formula	space group	case	functional	result
Zr5CTe3	C2/m, No. 12	-	r2SCAN meta-GGA	magnetization M 0.00 μB per atom
ZnCo3B2	P6/mmm, No. 191	-	r2SCAN meta-GGA	magnetization M 0.00 μB per atom
Sr4BaO5	R-3m, No. 166	-	r2SCAN meta-GGA	heat of formation -2.87 eV atom⁻¹
SnMg22Te24	P-42m, No. 111	-	r2SCAN+rVV10	heat of formation -0.97 eV atom⁻¹
Ga2IrCa3Ba3	P-62m, No. 189	-	r2SCAN meta-GGA	largest site-resolved magnetic moment 0.22 μ_B; saturation magnetisation μ_0M_s 0.00 T; absolute value of the spin polarization at EF 0.00 %; energy change from FM to the most stable non-FM ordering -18 meV per magnetic atom
LaIr2Ge2	P4/nmm	(101) surface	r2SCAN meta-GGA	surface energy per unit area 1.41 J m-2
AlMgBaLiGeN4	I-4, No. 82	-	r2SCAN meta-GGA	optical dielectric constant calculated with r2SCAN 5.04
Sn2Zn7Na2As8	P-4m2, No. 115	-	r2SCAN+rVV10	elastic shear modulus 32 GPa; Young's modulus 81 GPa
YBiO4	C2/c	-	HSE06+D3	calculated energy gap 2.55 eV
Ir2SrO6	P-31m, No. 162	-	HSE06 hybrid DFT	calculated min. direct gap 1.37 eV
CsTiNb2W8Si22N44	Pm	-	r2SCAN meta-GGA	elastic shear modulus 44 GPa; Young's modulus 109 GPa
Hf10C6As5	P-6m2, No. 187	(0001) surface	r2SCAN meta-GGA	workfunction 5.13 eV
ZnNiO2	R-3m	-	r2SCAN+U	magnetization M 0.00 μB per atom
LuNiIn2	Cmcm	-	r2SCAN meta-GGA	density 9.70 g/cm^3; decomposition energy (negative if stable) -4 meV/atom; cohesive energy Ec 3.92 eV atom⁻¹; total density of states (TDOS) at EF 0.37 per eV per atom
Zr4MoC4N	P63/mmc	(10-10) surface	r2SCAN meta-GGA	surface energy per unit area 2.69 J m-2
L12-ordered PtFe3	-	-	r2SCAN meta-GGA	heat of formation -0.15 eV atom⁻¹
Co2CrV	Fm-3m, No. 225	-	r2SCAN meta-GGA	calculated energy gap 0.00 eV
Sn3Ir5Ru3Ta8Li3Ge5	R3m, No. 160	-	r2SCAN meta-GGA	volume per atom 16.8 Å^3/atom
NaMn2V2P3O12	C2/c, No. 15	-	r2SCAN+U	B0 119 GPa
Ni2Co	P-3m1, No. 164	double counting: fixed, kelvin: 600	r2SCAN+DMFT at 600 K with a fixed double counting, paramagnetic	PM-state E_gap (DMFT) 0.0 eV
BeZnO2	Pmc21, No. 26	-	r2SCAN meta-GGA	heat of formation -2.25 eV atom⁻¹
Nd2Ge3O9	P-1, No. 2	-	r2SCAN meta-GGA	elastic shear modulus 70 GPa; Young's modulus 183 GPa
Hf6MgN3S6	P-31m, No. 162	(0001) surface	r2SCAN meta-GGA	workfunction 3.33 eV
Al6Zn8Pd16NbLi	Fm-3m, No. 225	-	r2SCAN meta-GGA	density 9.09 g/cm^3; decomposition energy (negative if stable) 42 meV/atom; cohesive energy Ec 4.01 eV atom⁻¹; total density of states (TDOS) at EF 0.36 per eV per atom
V2ZnO6	P-1, No. 2	-	r2SCAN meta-GGA	heat of formation -2.33 eV atom⁻¹
CuVMoS4	P21/c	-	r2SCAN meta-GGA	B0 95 GPa
Cu2Ba3LiSe2SF3	Pmmn, No. 59	(201) surface	r2SCAN meta-GGA	surface energy per unit area 0.46 J m-2
In2AgAsSe2	I-4m2, No. 119	-	r2SCAN+rVV10	density 5.68 g/cm^3; decomposition energy (negative if stable) 15 meV/atom; cohesive energy Ec 3.26 eV atom⁻¹
Mn13PbSeS13	R3, No. 146	-	r2SCAN, quasi-harmonic to first order	mean linear thermal expansion coefficient at room temperature from r2SCAN 16.9 ×10⁻⁶ K⁻¹; average linear thermal expansion coefficient from 300 to 1000 K calculated with r2SCAN 17.6 ×10⁻⁶ K⁻¹; average Grüneisen parameter at room temperature (r2SCAN) 1.82; r2SCAN thermal pressure coefficient at room temperature 3.89 MPa/K
NbRuO4	I41md, No. 109	-	r2SCAN meta-GGA	density 6.39 g/cm^3; cohesive energy Ec 6.13 eV atom⁻¹; total density of states (TDOS) at EF 0.109 per eV per atom
Al2SnS4	P4/n	-	r2SCAN+rVV10	density 3.15 g/cm^3; cohesive energy Ec 4.33 eV atom⁻¹
AlGaS3	P321, No. 150	-	HSE06 hybrid DFT	calculated energy gap 2.84 eV